Relaxed structures from a DFT study of Ge on Hf's site near the interface of amorphous HfO2 on amorphous SiO2

They can include metastable forms and reference structures, such as a clean host or a free molecule. Learned potentials proposed many of the starting structures, and made any amorphous part.

A periodic cell (GeHf39O150Si35, charge -1, net moment 1 μB), relaxed in r2SCAN:
225
Lattice="11 0 0 0 11 0 0 0 24.3671" pbc="T T T"
O 6.976 3.637 0.048
O 5.181 10.246 0.022
Ge 3.541 0.32 0.118
Si 7.983 2.359 0.177
Hf 7.959 7.333 0.152
O 0.768 8.848 0.475
O 1.172 3.318 0.55
Hf 4.252 7.592 0.885
O 7.062 1.229 0.964
O 1.864 0.372 1.065
O 9.296 2.803 1.06
Hf 10.581 4.644 1.138
O 6.189 8.023 1.226
Hf 0.017 10.519 1.321
O 8.957 8.628 1.407
O 8.678 5.778 1.461
Hf 7.3 10.051 1.5
O 4.084 0.887 1.805
O 9.112 0.09 1.957
Hf 2.342 2.197 2.028
O 3.204 8.989 2.123
O 0.643 5.901 2.27
O 3.44 6.546 2.459
O 4.24 3.331 2.58
Hf 5.732 1.922 2.746
O 0.254 1.39 2.784
O 0.26 9.167 2.938
O 5.821 10.753 2.932
Hf 9.295 1.85 3.041
O 7.428 3.005 2.979
O 9.863 4.116 3.215
Hf 7.953 4.969 3.215
Hf 1.758 7.69 3.196
O 7.584 9.154 3.341
O 1.588 3.495 3.393
Hf 9.419 8.329 3.374
Hf 3.714 10.399 3.426
Hf 4.061 5.069 3.696
O 6.033 5.494 3.65
O 2.615 1.023 3.846
O 8.191 0.602 4.318
Hf 0.433 5.032 4.296
O 8.396 6.685 4.316
O 10.957 7.137 4.39
O 2.241 5.972 4.62
O 2.669 8.754 4.638
O 5.471 1.655 4.689
Hf 6.661 10.117 4.842
Hf 1.186 1.986 4.941
O 10.055 2.286 5.105
O 4.657 10.151 5.171
O 3.907 3.849 5.347
O 9.353 9.125 5.303
O 6.169 8.184 5.45
O 7.702 4.425 5.454
O 0.341 0.161 5.603
O 4.53 6.269 5.582
Hf 6.599 6.238 5.671
O 1.291 3.86 5.807
Hf 9.247 0.321 6.013
O 10.227 5.305 6.001
Hf 4.139 8.352 6.136
Hf 9.87 7.312 6.177
Hf 4.499 2.178 6.347
Hf 9.162 3.596 6.535
O 2.463 1.615 6.582
Hf 2.776 5.138 6.579
O 7.343 10.636 6.679
O 8.43 1.815 7.113
O 8.093 6.803 7.053
O 0.492 8.032 7.138
Hf 0.887 10.068 7.135
O 2.819 9.693 7.376
O 4.931 0.529 7.532
O 3.193 6.996 7.469
O 5.961 2.862 7.603
O 9.873 10.311 7.715
O 3.451 3.662 7.947
O 5.117 8.727 7.904
O 0.042 3.023 7.995
O 1.278 5.498 8.03
O 5.859 5.749 8.077
Hf 6.828 0.951 8.203
O 8.848 4.242 8.436
Hf 1.862 2.218 8.472
O 0.948 0.419 8.633
Hf 1.698 7.41 8.795
Hf 7.821 6.009 8.922
Hf 4.062 10.316 8.949
Hf 5.147 3.986 9.232
Hf 10.851 4.61 9.22
O 9.808 6.465 9.292
Hf 4.936 7.343 9.331
O 3.358 1.253 9.491
O 8.471 1.088 9.624
O 0.446 8.919 9.618
O 6.147 10.424 9.586
O 3.217 8.461 9.679
Hf 10.16 10.75 9.686
O 6.971 7.563 9.82
O 3.831 5.76 9.926
O 5.992 2.174 10.056
O 6.925 4.589 10.173
O 1.42 3.523 10.262
O 1.105 6.262 10.504
Hf 8.001 2.864 10.571
O 9.089 9.251 10.644
O 9.86 3.675 10.877
Hf 10.429 7.648 10.91
O 4.024 3.62 11.008
Hf 7.089 9.335 10.986
O 10.887 0.894 11.078
O 5.16 8.309 11.296
O 3.921 10.561 11.252
Hf 4.221 1.649 11.37
Hf 2.618 5.046 11.429
Hf 0.302 2.598 11.865
O 9.004 6.633 11.958
Si 4.205 9.282 12.196
O 7.351 10.86 12.186
O 2.395 1.873 12.325
O 7.87 2.401 12.441
O 0.373 7.92 12.592
O 5.435 1.55 12.903
O 1.032 4.339 12.962
O 3.501 5.893 12.989
O 7.281 8.213 13.017
O 2.948 8.674 13.01
Si 6.996 1.167 13.053
Si 8.418 7.069 13.372
O 5.216 9.734 13.417
Si 1.866 1.42 13.823
O 0.334 1.889 13.75
O 2.005 10.849 13.993
Si 0.079 7.624 14.139
O 7.726 5.885 14.225
Si 6.166 8.671 14.168
O 9.647 4.162 14.276
O 9.479 7.824 14.348
Si 0.248 4.567 14.41
Si 4.326 6.036 14.362
O 5.361 7.306 14.422
Si 2.337 9.341 14.371
O 7.392 0.921 14.603
O 5.081 4.612 14.601
O 0.439 6.148 14.645
O 2.801 2.175 14.883
O 1.008 8.649 14.96
Si 8.422 4.767 15.178
O 7.022 9.392 15.339
O 3.428 9.305 15.562
O 3.449 6.28 15.723
O 7.228 3.823 15.78
O 0.718 3.885 15.798
Si 7.63 10.868 15.783
Si 5.605 3.918 15.975
O 4.942 2.462 16.281
O 9.185 10.952 16.257
Si 3.389 2.009 16.377
O 9.178 5.439 16.438
O 3.071 0.519 16.889
O 0.287 1.461 16.871
Si 3.349 9.948 17.043
O 6.825 0.297 17.112
Si 0.889 2.973 17.115
O 5.052 4.84 17.211
Si 4.161 6.21 17.187
O 2.493 2.935 17.366
Si 9.971 0.706 17.469
O 5.242 7.385 17.451
O 4.746 9.869 17.761
Si 8.913 5.779 17.99
O 2.337 9.081 17.953
O 7.535 6.545 18.114
O 9.13 1.884 18.236
Si 6.149 10.389 18.247
O 3.036 6.473 18.32
O 0.157 3.524 18.461
O 10.106 6.703 18.536
Si 6.396 7.533 18.581
O 6.994 9.041 18.558
O 10.293 10.617 18.621
O 8.726 4.417 18.827
Si 2.57 7.878 19.033
Si 9.69 3.162 19.081
O 5.916 0.259 19.567
O 1.199 7.593 19.767
Si 10.643 7.298 19.936
O 5.891 7.124 20.065
O 3.641 8.38 20.148
Si 9.846 10.293 20.154
O 9.924 8.694 20.34
O 8.325 10.739 20.472
O 9.678 2.905 20.691
Si 6.957 0.536 20.754
O 7.203 2.12 20.792
O 10.789 0.152 21.141
O 10.399 6.196 21.097
Si 4.711 7.597 21.086
Si 8.357 2.868 21.638
O 3.944 6.332 21.723
O 7.799 4.33 22.016
O 6.262 0.077 22.132
O 5.394 8.581 22.19
Si 0.507 0.325 22.582
O 1.248 1.81 22.614
O 5.167 4.213 22.594
O 1.6 10.102 22.633
O 2.535 4.226 22.718
Si 10.599 6.582 22.672
O 0.981 7.438 22.675
Si 3.876 5.175 22.869
O 8.531 2.038 23.036
Si 6.641 4.603 23.133
Si 6.041 9.785 23.059
O 9.338 7.437 23.153
Si 2.003 2.923 23.519
Si 1.613 8.69 23.489
O 6.706 6.132 23.556
O 10.677 5.296 23.669
O 10.541 0.18 23.849
O 3.158 8.401 23.814
O 7.426 9.366 23.804
O 3.286 2.225 24.284
O 3.984 5.83 24.327

A periodic cell (GeHf39O150Si35), relaxed in r2SCAN:
225
Lattice="11 0 0 0 11 0 0 0 24.3671" pbc="T T T"
O 7.051 3.688 -0.001
Si 8.02 2.393 0.159
Hf 7.76 7.268 0.271
Ge 3.463 0.016 0.364
O 1.147 3.317 0.523
Hf 4.267 7.303 0.831
O 7.069 1.272 0.914
O 1.146 8.633 0.98
O 9.309 2.827 1.088
Hf 10.527 4.638 1.118
O 1.937 0.202 1.416
O 6.114 7.341 1.444
O 8.857 8.71 1.398
O 3.898 9.479 1.445
O 8.652 5.829 1.532
Hf 0.004 10.543 1.546
Hf 7.386 10.253 1.597
O 4.147 1.022 1.778
O 9.123 0.205 1.991
Hf 2.359 2.237 2.032
O 0.613 5.848 2.26
O 3.292 6.691 2.435
O 4.141 3.424 2.579
O 0.227 1.351 2.817
Hf 5.679 2.03 2.799
O 7.41 3.04 2.966
Hf 1.435 7.662 3.012
O 5.869 10.916 2.959
Hf 9.273 1.95 3.121
O 0.017 9.222 3.079
O 9.787 4.146 3.237
Hf 7.858 5.009 3.257
O 7.43 9.167 3.339
Hf 3.707 10.437 3.294
O 1.51 3.486 3.392
Hf 9.209 8.293 3.394
Hf 3.95 5.159 3.716
O 5.939 5.444 3.742
O 2.675 1.098 3.861
O 2.708 8.81 4.119
O 8.168 0.627 4.32
Hf 0.379 4.997 4.323
O 10.824 7.103 4.314
O 8.267 6.699 4.376
O 2.139 6.009 4.624
O 5.46 1.763 4.732
Hf 6.586 10.156 4.879
Hf 1.189 1.967 4.958
O 10.038 2.312 5.122
O 4.581 10.181 5.09
O 3.841 3.905 5.333
O 9.225 9.118 5.302
O 7.657 4.443 5.493
O 6.096 8.205 5.464
O 0.301 0.159 5.637
O 4.428 6.333 5.56
Hf 6.506 6.239 5.748
O 1.246 3.854 5.818
Hf 9.201 0.328 6.026
O 10.184 5.326 6.019
Hf 4.069 8.399 6.08
Hf 9.803 7.325 6.18
Hf 4.445 2.24 6.369
O 2.423 1.638 6.608
Hf 9.124 3.613 6.572
Hf 2.706 5.17 6.585
O 7.292 10.664 6.691
O 8.387 1.83 7.114
O 8.05 6.838 7.074
O 0.442 8.051 7.098
Hf 0.816 10.094 7.207
O 2.768 9.73 7.272
O 3.105 7.044 7.427
O 4.891 0.555 7.497
O 5.919 2.891 7.625
O 9.798 10.335 7.734
O 5.049 8.738 7.83
O 3.412 3.691 7.939
O 10.99 3.046 8.006
O 1.228 5.506 8.039
O 5.829 5.778 8.022
Hf 6.776 0.99 8.213
Hf 1.819 2.249 8.499
O 8.799 4.258 8.461
O 0.892 0.457 8.68
Hf 1.637 7.419 8.783
Hf 7.79 6.04 8.938
Hf 4.016 10.347 8.911
Hf 10.801 4.622 9.246
Hf 5.102 4.009 9.251
O 9.777 6.488 9.283
Hf 4.883 7.374 9.296
O 3.332 1.268 9.485
O 8.418 1.126 9.634
O 3.166 8.502 9.621
O 0.4 8.945 9.568
O 6.076 10.433 9.563
Hf 10.078 10.792 9.713
O 6.911 7.594 9.792
O 3.808 5.778 9.902
O 5.954 2.194 10.07
O 6.87 4.624 10.178
O 1.379 3.53 10.263
O 1.072 6.288 10.508
Hf 7.951 2.894 10.604
O 9.035 9.262 10.633
O 9.823 3.683 10.894
Hf 10.401 7.685 10.907
O 3.98 3.625 11.006
Hf 7.028 9.345 10.986
O 10.819 0.894 11.12
O 5.1 8.311 11.269
O 3.887 10.568 11.257
Hf 4.2 1.646 11.39
Hf 2.584 5.059 11.434
Hf 0.272 2.599 11.888
O 9 6.631 11.934
Si 4.172 9.285 12.198
O 7.328 10.878 12.158
O 2.366 1.86 12.322
O 7.834 2.414 12.468
O 0.336 7.996 12.582
O 5.418 1.535 12.925
O 1.038 4.345 12.94
O 3.49 5.894 12.972
O 7.26 8.193 12.979
O 2.936 8.666 13.032
Si 6.985 1.156 13.078
Si 8.406 7.06 13.351
O 5.219 9.717 13.398
Si 1.852 1.404 13.83
O 0.325 1.892 13.762
O 1.99 10.834 14
Si 0.057 7.655 14.127
O 9.659 4.154 14.241
O 7.726 5.865 14.193
Si 6.16 8.645 14.152
Si 4.321 6.013 14.345
O 9.453 7.83 14.331
Si 0.251 4.585 14.389
O 5.357 7.28 14.403
Si 2.334 9.333 14.401
O 7.441 0.858 14.605
O 5.066 4.58 14.565
O 0.423 6.168 14.592
O 2.804 2.142 14.882
O 0.996 8.648 14.977
Si 8.416 4.734 15.14
O 7.035 9.339 15.321
O 3.433 9.293 15.587
O 7.222 3.777 15.714
O 3.449 6.255 15.706
O 0.747 3.919 15.771
Si 7.662 10.801 15.794
Si 5.602 3.877 15.934
O 4.95 2.42 16.255
O 9.213 10.832 16.311
Si 3.395 1.971 16.376
O 9.155 5.384 16.42
O 0.301 1.465 16.758
O 3.079 0.489 16.913
O 6.819 0.216 17.101
Si 0.9 2.966 17.064
Si 3.354 9.914 17.083
O 5.062 4.799 17.174
Si 4.165 6.164 17.168
O 2.5 2.918 17.345
Si 10.07 0.643 17.443
O 5.247 7.336 17.451
O 4.728 9.846 17.855
Si 8.895 5.659 17.987
O 2.335 9.018 17.965
O 7.551 6.474 18.148
O 9.172 1.776 18.203
O 3.028 6.403 18.294
Si 6.176 10.318 18.266
O 0.149 3.48 18.412
O 10.141 6.481 18.571
Si 6.396 7.456 18.592
O 7.004 8.958 18.563
O 10.614 10.66 18.623
O 8.672 4.274 18.779
Si 9.698 3.069 19.036
Si 2.555 7.794 19.024
O 6.061 0.174 19.61
O 1.193 7.493 19.778
Si 10.633 7.208 19.918
O 5.865 7.024 20.061
O 9.88 8.621 20.127
Si 10.069 10.214 20.096
O 3.606 8.262 20.165
O 8.631 10.887 20.309
Si 7.184 0.443 20.718
O 9.733 2.821 20.651
O 7.249 2.038 20.875
Si 4.677 7.467 21.085
O 10.361 6.275 21.209
O 0.069 10.698 21.287
Si 8.433 2.827 21.628
O 3.943 6.174 21.726
O 7.877 4.302 21.959
O 6.774 10.738 22.088
O 5.332 8.492 22.166
O 5.237 4.074 22.507
O 1.025 1.729 22.643
O 2.581 3.988 22.667
Si 0.565 0.159 22.751
Si 3.906 4.964 22.821
Si 10.378 6.791 22.751
O 0.641 7.822 22.852
Si 6.683 4.581 23.033
Si 5.822 9.805 22.96
O 8.662 2.056 23.06
O 9.051 7.565 23.153
O 1.872 10.195 23.238
O 6.675 6.121 23.411
Si 1.924 2.769 23.503
O 4.618 10.764 23.461
O 3.148 8.02 23.699
O 10.577 5.515 23.762
Si 1.683 8.599 23.783
O 10.566 10.902 23.981
O 6.749 9.325 24.229
O 3.046 1.862 24.254
O 3.993 5.52 24.328

A periodic cell (GeHf39O150Si35), relaxed in r2SCAN:
225
Lattice="11 0 0 0 11 0 0 0 24.3671" pbc="T T T"
O 7.138 3.754 0.025
O 4.013 5.579 0.002
Si 8.108 2.463 0.168
Hf 7.803 7.378 0.232
Ge 3.35 0.036 0.481
O 1.169 3.393 0.521
O 1.086 8.554 0.737
Hf 4.212 7.38 0.86
O 7.181 1.336 0.954
O 9.388 2.915 1.09
Hf 10.588 4.731 1.105
Hf 10.948 10.216 1.215
O 1.7 0.291 1.331
O 6.082 7.5 1.301
O 9.077 8.843 1.331
O 8.662 5.991 1.574
O 3.641 9.473 1.596
Hf 7.563 10.35 1.611
O 4.066 0.985 1.891
O 9.372 0.305 1.954
Hf 2.363 2.34 2.103
O 0.575 6.003 2.262
O 4.333 3.392 2.512
O 3.314 6.736 2.509
Hf 5.77 2.008 2.787
O 5.929 10.865 2.914
O 7.5 3.036 3.013
O 0.136 9.188 3.022
O 0.42 1.929 3.062
Hf 9.376 2.017 3.124
O 2.005 4.007 3.192
O 9.841 4.214 3.233
Hf 7.857 5.039 3.245
Hf 1.54 7.678 3.181
O 7.53 9.094 3.224
Hf 9.317 8.239 3.362
Hf 3.748 10.493 3.421
Hf 3.864 5.059 3.658
O 5.945 5.435 3.704
O 2.662 1.134 3.941
O 8.239 0.566 4.241
Hf 0.423 5.035 4.288
O 2.759 8.862 4.31
O 8.319 6.678 4.388
O 10.863 7.12 4.384
O 5.449 1.752 4.697
O 2.125 6.121 4.715
Hf 6.688 10.048 4.821
Hf 1.132 1.874 5.066
O 4.703 10.185 5.144
O 9.989 2.271 5.195
O 9.208 9.085 5.259
O 3.89 3.921 5.361
O 6.126 8.155 5.424
O 7.653 4.428 5.487
O 4.424 6.331 5.565
O 0.288 0.106 5.691
O 1.279 3.813 5.679
Hf 6.477 6.184 5.719
Hf 9.176 0.329 6.031
O 10.208 5.296 6.023
Hf 4.091 8.389 6.084
Hf 9.777 7.286 6.194
Hf 4.449 2.221 6.355
Hf 9.108 3.613 6.579
Hf 2.739 5.182 6.582
O 7.278 10.66 6.641
O 2.445 1.616 6.664
O 8.359 1.822 7.126
O 8.023 6.791 7.069
O 0.433 8.009 7.109
O 2.749 9.708 7.306
Hf 0.786 10.038 7.287
O 4.884 0.55 7.513
O 3.165 7.02 7.476
O 5.91 2.883 7.613
O 9.755 10.319 7.745
O 5.065 8.743 7.842
O 3.404 3.687 7.95
O 0.018 3.056 7.97
O 1.247 5.49 8.019
O 5.814 5.752 8.039
Hf 6.759 0.979 8.207
Hf 1.829 2.236 8.531
O 8.796 4.229 8.489
O 0.85 0.465 8.707
Hf 1.656 7.393 8.784
Hf 7.783 6.026 8.941
Hf 4.02 10.327 8.921
Hf 5.092 4 9.246
Hf 10.812 4.615 9.235
O 9.781 6.481 9.255
Hf 4.879 7.358 9.29
O 3.328 1.246 9.5
O 0.41 8.942 9.533
O 8.414 1.132 9.632
O 3.17 8.488 9.64
O 6.085 10.429 9.567
Hf 10.043 10.818 9.725
O 6.912 7.588 9.783
O 3.802 5.773 9.923
O 5.953 2.189 10.056
O 6.858 4.625 10.188
O 1.376 3.52 10.269
O 1.068 6.271 10.496
Hf 7.958 2.911 10.583
O 9.037 9.257 10.625
O 9.833 3.685 10.892
Hf 10.403 7.685 10.88
O 3.975 3.615 11.013
Hf 7.027 9.334 10.984
O 10.792 0.886 11.156
O 5.106 8.301 11.273
O 3.892 10.557 11.264
Hf 4.199 1.638 11.39
Hf 2.591 5.053 11.449
Hf 0.268 2.595 11.9
O 8.998 6.631 11.902
O 7.333 10.876 12.145
Si 4.177 9.274 12.204
O 2.364 1.852 12.325
O 7.84 2.42 12.445
O 0.338 7.988 12.559
O 5.424 1.537 12.914
O 1.046 4.341 12.943
O 3.487 5.887 12.999
O 7.264 8.188 12.971
O 2.943 8.66 13.046
Si 6.991 1.163 13.052
Si 8.409 7.049 13.325
O 5.224 9.714 13.401
Si 1.863 1.404 13.837
O 0.337 1.896 13.779
O 2.009 10.835 14.013
Si 0.062 7.654 14.107
Si 6.171 8.644 14.149
O 7.729 5.846 14.155
O 9.676 4.154 14.25
O 9.456 7.813 14.307
Si 0.266 4.589 14.392
Si 4.33 6.014 14.367
O 5.37 7.28 14.409
Si 2.34 9.332 14.412
O 7.432 0.877 14.582
O 5.075 4.582 14.581
O 0.44 6.173 14.582
O 2.825 2.139 14.884
O 0.987 8.653 14.962
Si 8.421 4.739 15.128
O 7.05 9.351 15.307
O 3.426 9.281 15.611
O 7.241 3.771 15.707
O 3.484 6.264 15.745
O 0.77 3.934 15.775
Si 7.665 10.821 15.763
Si 5.624 3.878 15.944
O 4.971 2.422 16.263
O 9.221 10.878 16.251
Si 3.419 1.969 16.378
O 9.131 5.428 16.402
O 0.32 1.476 16.75
O 3.106 0.488 16.923
O 6.835 0.241 17.077
Si 0.929 2.973 17.06
Si 3.377 9.914 17.104
O 5.11 4.805 17.191
Si 4.226 6.179 17.196
O 2.526 2.92 17.343
Si 10.065 0.665 17.403
O 5.321 7.345 17.455
O 4.766 9.847 17.855
Si 8.927 5.682 17.98
O 2.375 9.029 18.016
O 9.193 1.793 18.201
O 7.602 6.498 18.235
O 3.121 6.43 18.349
Si 6.211 10.345 18.252
O 0.188 3.485 18.411
O 10.198 6.503 18.515
O 7.061 8.999 18.547
Si 6.446 7.5 18.617
O 10.548 10.631 18.554
O 8.721 4.292 18.766
Si 9.736 3.083 19.031
Si 2.604 7.806 19.076
O 6.102 0.209 19.59
O 1.231 7.453 19.783
Si 10.661 7.207 19.884
O 5.9 7.122 20.094
O 9.931 8.628 20.117
Si 10.073 10.225 20.055
O 3.616 8.302 20.248
O 8.632 10.851 20.402
O 9.788 2.843 20.647
Si 7.19 0.482 20.732
O 7.313 2.078 20.84
Si 4.728 7.534 21.148
O 0.165 10.79 21.122
O 10.307 6.261 21.151
Si 8.485 2.856 21.62
O 4.029 6.211 21.771
O 7.926 4.327 21.951
O 6.643 10.908 22.117
O 5.415 8.554 22.228
Si 0.593 0.187 22.624
O 5.301 4.119 22.571
O 0.745 7.759 22.636
O 1.075 1.753 22.66
O 2.652 4.004 22.7
Si 10.411 6.807 22.68
Si 3.961 5.001 22.867
Si 6.761 4.624 23.047
Si 5.845 9.886 23.041
O 8.706 2.098 23.061
O 9.147 7.652 23.148
O 1.871 10.201 23.119
O 6.802 6.168 23.402
Si 1.964 2.796 23.537
O 3.22 8.078 23.638
Si 1.726 8.584 23.593
O 10.593 5.558 23.727
O 4.613 10.703 23.689
O 10.488 10.829 23.731
O 6.928 9.474 24.226
O 3.075 1.898 24.325

A periodic cell (GeHf39O150Si35, charge +2), relaxed in r2SCAN:
225
Lattice="11 0 0 0 11 0 0 0 24.3671" pbc="T T T"
O 7.019 3.758 0.132
Si 7.929 2.41 0.214
Hf 7.952 7.481 0.151
O 1.659 2.998 0.404
O 0.63 8.859 0.394
O 2.28 0.132 0.907
Hf 4.195 7.585 0.92
O 6.91 1.321 0.97
O 9.267 2.857 1.091
Hf 10.362 4.789 1.178
O 6.078 8.148 1.243
O 8.958 8.82 1.423
Hf 10.664 10.377 1.352
Hf 7.146 10.16 1.541
O 8.701 5.945 1.558
O 3.503 0.517 1.675
O 8.901 0.212 1.921
Hf 2.111 2.097 2.126
O 3.052 8.846 2.138
O 0.636 5.813 2.283
O 0.208 1.164 2.443
O 3.43 6.436 2.417
O 4.128 3.149 2.605
O 5.564 10.866 2.826
Hf 5.738 1.967 2.863
O 0.181 9.098 2.919
Hf 9.3 1.893 3.087
O 7.431 2.978 3.054
O 9.796 4.12 3.239
Hf 1.691 7.561 3.208
Hf 7.893 4.979 3.381
O 7.475 9.265 3.359
O 1.394 3.321 3.471
Hf 9.299 8.319 3.452
Hf 3.49 10.251 3.526
O 5.971 5.429 3.635
Hf 4.029 5.017 3.728
O 2.476 0.914 3.947
O 8.193 0.627 4.326
Hf 0.384 4.958 4.367
O 8.29 6.732 4.375
O 10.871 7.067 4.374
O 2.201 5.905 4.583
O 2.605 8.673 4.648
O 5.555 1.591 4.795
Hf 6.543 10.224 4.893
O 10.111 2.269 5.085
Hf 1.229 1.947 5.194
O 4.551 10.156 5.188
O 3.866 3.778 5.336
O 9.362 9.116 5.31
O 7.695 4.459 5.474
O 6.101 8.214 5.474
O 4.483 6.234 5.581
O 0.346 0.138 5.765
Hf 6.554 6.279 5.817
O 1.3 3.877 5.873
Hf 9.243 0.258 6.043
O 10.196 5.282 6.04
Hf 9.883 7.291 6.228
Hf 4.094 8.351 6.2
Hf 4.527 2.192 6.449
Hf 9.154 3.56 6.62
Hf 2.789 5.117 6.636
O 2.496 1.621 6.722
O 7.311 10.619 6.674
O 8.43 1.777 7.104
O 8.095 6.864 7.092
O 0.508 7.988 7.141
Hf 0.834 10.025 7.341
O 2.792 9.707 7.418
O 3.187 6.984 7.489
O 4.94 0.525 7.56
O 5.998 2.874 7.644
O 9.792 10.309 7.786
O 5.099 8.731 7.928
O 0.009 3.03 7.978
O 3.488 3.669 7.965
O 5.899 5.789 8.021
O 1.3 5.467 8.06
Hf 6.825 0.955 8.261
O 8.811 4.243 8.466
Hf 1.845 2.225 8.612
O 0.884 0.469 8.752
Hf 1.709 7.379 8.84
Hf 7.837 6.057 8.968
Hf 4.07 10.315 9.003
Hf 10.838 4.613 9.244
Hf 5.145 4.001 9.295
O 9.839 6.481 9.253
Hf 4.936 7.35 9.375
O 3.37 1.256 9.52
O 0.459 8.935 9.549
O 8.464 1.159 9.643
O 6.149 10.436 9.604
O 3.216 8.455 9.702
O 6.97 7.598 9.827
Hf 10.08 10.83 9.769
O 3.85 5.752 9.93
O 5.991 2.2 10.083
O 6.897 4.654 10.199
O 1.389 3.511 10.282
O 1.105 6.259 10.527
Hf 7.981 2.931 10.608
O 9.09 9.27 10.666
O 9.849 3.718 10.894
Hf 10.438 7.684 10.908
O 4.006 3.619 11.03
Hf 7.084 9.342 11.041
O 10.821 0.916 11.182
O 5.152 8.314 11.302
O 3.921 10.563 11.267
Hf 4.199 1.65 11.439
Hf 2.611 5.05 11.485
Hf 0.258 2.627 11.949
O 9.009 6.644 11.899
O 7.379 10.924 12.138
Si 4.206 9.285 12.221
O 2.365 1.889 12.346
O 7.863 2.468 12.466
O 0.372 7.961 12.578
O 5.448 1.559 12.928
O 1.075 4.357 12.978
O 3.516 5.921 12.985
O 7.295 8.211 12.988
O 2.956 8.684 13.038
Si 7.02 1.199 13.054
Si 8.428 7.051 13.333
O 5.26 9.741 13.4
O 0.332 1.915 13.811
Si 1.864 1.44 13.865
O 2.027 10.871 14.001
Si 0.084 7.652 14.132
O 9.688 4.178 14.236
O 7.735 5.855 14.157
Si 6.194 8.666 14.163
O 9.478 7.805 14.315
Si 0.277 4.602 14.432
Si 4.343 6.046 14.365
O 5.384 7.308 14.403
Si 2.338 9.362 14.394
O 7.479 0.913 14.566
O 5.081 4.616 14.588
O 0.475 6.183 14.628
O 2.809 2.21 14.899
O 0.99 8.69 14.958
Si 8.429 4.747 15.128
O 7.074 9.376 15.313
O 3.43 9.32 15.581
O 7.238 3.805 15.729
O 3.468 6.304 15.72
O 0.728 3.935 15.826
Si 7.66 10.861 15.752
Si 5.62 3.929 15.964
O 4.95 2.485 16.291
O 9.191 10.931 16.291
Si 3.399 2.041 16.396
O 9.168 5.418 16.397
O 0.293 1.496 16.849
O 3.085 0.547 16.897
O 6.755 0.319 16.997
Si 0.897 3.001 17.13
Si 3.334 9.976 17.056
O 5.094 4.871 17.199
Si 4.213 6.247 17.169
O 2.499 2.96 17.387
O 5.327 7.407 17.37
Si 10.007 0.709 17.46
O 4.709 9.855 17.82
Si 8.943 5.741 17.955
O 2.294 9.124 17.956
O 7.652 6.635 18.13
Si 6.129 10.44 18.174
O 9.145 1.847 18.268
O 3.105 6.544 18.318
O 0.151 3.521 18.482
O 10.217 6.56 18.497
Si 6.462 7.596 18.506
O 7.016 9.121 18.509
O 10.408 10.62 18.598
O 8.698 4.389 18.803
Si 2.56 7.92 19.016
Si 9.682 3.15 19.086
O 5.95 0.398 19.442
O 1.199 7.618 19.779
Si 10.649 7.253 19.875
O 5.916 7.184 19.981
Si 9.834 10.219 20.053
O 3.615 8.437 20.159
O 9.821 8.615 20.201
O 8.375 10.826 20.343
Si 7.002 0.614 20.618
O 9.676 2.906 20.712
O 7.198 2.192 20.812
Si 4.72 7.59 20.981
O 10.397 6.213 21.108
O 10.783 10.888 21.193
O 3.965 6.289 21.567
Si 8.361 2.908 21.665
O 6.334 0.021 21.954
O 7.87 4.39 22.09
O 5.382 8.518 22.169
O 1.048 1.919 22.389
Si 0.418 0.44 22.531
O 2.699 4.08 22.6
O 1.013 7.491 22.609
O 5.248 4.289 22.656
Si 10.611 6.599 22.661
O 1.746 10.308 22.734
Si 3.899 5.186 22.753
Si 6.027 9.799 22.904
O 8.48 2.063 23.081
Si 2.207 2.686 23.247
Si 6.707 4.686 23.187
O 9.384 7.484 23.214
O 3.407 1.539 23.314
Si 1.53 8.713 23.484
O 6.75 6.216 23.636
O 10.729 5.351 23.706
Ge 3.284 10.828 23.744
O 7.314 9.457 23.848
O 10.642 0.248 23.906
O 3.116 8.75 23.854
O 4.966 10.405 24.018
O 3.837 6.016 24.137
